Calculated properties

[r²SCAN+D3(BJ)-ATM] HfTi2SiO8 [Cmm2], at 4.5 GPa: V/N = 10.0 Å³/atom